a-InGaZnO (In:Ga:Zn = 1:4:1), O atom (bonded to 1 In and 2 Ga; 3.80 Å from the defect) at interstitial H (charge +1; as a hydroxyl; nearest metals Ga at 2.4 Å, Ga at 2.6 Å, In at 2.6 Å, Zn at 2.8 Å and In at 3.3 Å) by LAK on r2SCAN geometries (remark: such values missed their lab check; a learned potential made the glass; includes a lasting rearrangement of the glass) → ¹⁷O NMR quadrupolar coupling parameter C_Q 4.42 MHz
F diffusion along the Σ3 (110) twist grain boundary in bcc Mo by RPBE (remark: the same calculation in r2SCAN missed its lab check) → barrier to interstitial diffusion of F along [1-12] 0.54 eV, barrier to interstitial diffusion of F along [1-1-1] 0.63 eV
oxygen vacancy in amorphous indium–gallium–zinc oxide (In:Ga:Zn atomic ratio 5:1:3), average of all samples by HISS + transition-state theory with r2SCAN prefactors (remark: a learned potential made the glass; not checked against measurements) → base-10 logarithm of the defect diffusivity in cm²/s at 100 °C, Fermi energy at the conduction band edge, with trapping at charge 0 -22.4, base-10 logarithm of the defect diffusivity in cm²/s at 200 °C, Fermi energy at the conduction band edge, with trapping at charge 0 -17.9
a single Ti adatom at an A step (with a square microfacet) of Os(0001) by r2SCAN+rVV10 (remark: this method missed its lab check on barriers) → upper-terrace diffusion barrier (hopping) 0.410 eV, activation energy for adatom hopping along the foot of the step 0.831 eV, Ehrlich–Schwoebel barrier for hopping (step-descent saddle energy minus terrace saddle energy) 0.619 eV, excess energy of the exchange-descent transition state over the terrace-diffusion transition state 0.927 eV